HSE06 predicts that Th2Tl2Au2Se5S (space group Amm2) (remark: doubtful: it includes the strain energy of another functional's geometry) has an enthalpy of mixing ΔH_mix from the Cmcm end members ThTlAuSe3 and ThTlAuS3 of 0.165 meV/atom.